Computed values

## non-crystalline InGaZnO4, O atom (bonded to 3 In; 3.78 Å from the defect) at interstitial H (charge -1; as H on metal; nearest metals In at 1.8 Å, In at 1.8 Å, Ga at 2.7 Å, Ga at 3.1 Å and In at 3.2 Å)
HSE06 on r2SCAN geometries results
remark: such values missed their lab check; a learned potential made the glass; usually not the lowest form at this charge
C_Q (e²qQ/h) of ¹⁷O: 5.55 MHz